## first intermediate in the cleavage of the Al–O bond of the Al2O3 cluster model AlCl2(H2O)-OAl(OH)2(H2O) by HF2⁻ in water, 3 further explicit waters, etchant at 1 mol/L, a path on which the metal first binds the new group; at this point: with the bond whole and a new group other than water on the metal
ωB97M-V/SMD//B3LYP-D4 results
Al–O(leaving group) Wiberg bond index: 0.36
intrinsic atomic orbital partial charge on the central aluminum atom: 1.23 e
leaving O atom charge (IAO): -0.90 e
Al-F Wiberg bond order (new bond): 0.42